Calculated properties

rhombohedral NaH3N3C3O3Cl (space group R3m, No. 160), under biaxial strain of -2.25% in the (0001) plane; evGW@r2SCAN (remark: doubtful: the step to a band edge, which was taken from another method's bands, may not hold here); calculated band gap 9.42 eV
tetragonal Al5 Rh4 Ta1 (space group P4/mmm, No. 123); r2SCAN; atomic volume 13.9 Å3/atom
tetragonal As2 Ba1 Ru1 Ta1 (space group I-4m2, No. 119); PBEsol (remark: without LO-TO splitting); highest-frequency Γ mode without LO–TO splitting 258 cm⁻¹
trigonal Cd2 S3 Se3 Zn4 (space group P3m1, No. 156); PBEsol; calculated minimum direct band gap 0.649 eV